Task: estimate the SevenNet-l3i5 (machine-learned potential) result for tetragonal As1 Be2 P1 Sr1 (I4mm).
Answer: isotropic shear modulus μ (Hill approximation) 22.79 GPa, VRH-averaged elastic modulus E 60.60 GPa, stiffness matrix element C11 126.5 GPa, stiffness matrix element C12 20.61 GPa, stiffness matrix element C13 40.73 GPa and stiffness matrix element C33 80.25 GPa

Q: What does DFT (LDA) give for monoclinic Al2 As4 Ga3 Sb1 (Cm) (remark: doubtful: it includes the strain energy of another functional's geometry)?
A: The ΔE_f is -0.3 eV per atom.

Q: What does TASK give for monoclinic Br1 Mg1 Sb1 Se2(1 1 0) (C2/m) (11.3 Å thick)?
A: The computed lowest direct bandgap is 2.433 eV.

Q: What does DFT-r2SCAN give for the (101) surface of NbRu5Al4 (P4/mmm) (8.9 Å film)?
A: The DOS near E_F (about ±0.2 eV) is 0.568 states/eV per atom.

Q: What does DFT-PBEsol give for the (001) surface of RhPt2Bi4 (C2/m) (6.1 Å film)?
A: The work function φ is 4.0 eV.

Task: estimate the DFT-PBEsol result for rhombohedral Mn1 Pd1 S2 (R3̄m) (remark: doubtful: it relaxed to a cell whose proportions differ from the given one's by over 8%).
Answer: speed of sound (longitudinal, polycrystalline) 5.143 km s⁻¹, polycrystalline shear wave velocity 2.670 km s⁻¹ and Debye characteristic temperature from elastic data 359.1 K

Task: estimate the PET-MAD-S 1.6 (machine-learned potential) result for a neutral sulfur-on-germanium antisite in triclinic Ge2 S1 Se3 Y6 (P1̄) (36-atom supercell, referenced to the pure elements).
Answer: ΔE_f -2.1 eV

Q: What does HSEsol give for monoclinic B1 Te4 Zr4 (C2/m)?
A: The DOS near E_F (about ±0.2 eV) is 0.246 states/eV per atom.